DFT results

We ran optB88-vdW//rev-vdW-DF2 on cleavage of one Mo–N(CH₃)₂ bond in adsorbed Mo((CH₃)₃CN)2(N(CH₃)₂)2 to give Mo((CH₃)₃CN)2(N(CH₃)₂)* + N(CH₃)₂* on the Mo(321) slab precovered by 5.4 CH₃ species per nm² (supercell area of 1.67 nm²) (remark: the same calculation in rev-vdW-DF2 missed its lab check on clean surfaces' barriers; the barrier may be far too high, as the path may not begin at the reactant's lowest pose; the saddle has no imaginary mode on a rigid slab; the layer rearranges into a higher form than its reference, and a lower one may exist; the search may have missed a lower arrangement of the layer) and found that its energy of the transition state relative to the gas-phase reactant is -0.96 eV and its energy of the transition state less that on the clean surface, both relative to the gas is 3.42 eV.
We ran RPBE//rev-vdW-DF2 on HCOOH* decomposition to COOH* and H* on the (111) face of rhodium carrying 1.3 acetylacetonate groups per square nanometer (1.57 nm² cell, acac: acetylacetonate) (remark: any barrier to entering the layer is left out) and found that its energy of the transition state relative to the gas-phase reactant is 0.74 eV.
We ran RPBE//rev-vdW-DF2 on the reaction Ir(cod)(Cp)* → Ir(Cp)* + cod* on Ir(111) precovered with 7.4 O per nm² (1.61 nm² cell, cod: 1,5-cyclooctadiene) (remark: any barrier to entering the layer is left out; DFT didn't follow the whole path) and found that its energy of the transition state relative to the gas-phase reactant is 1.51 eV.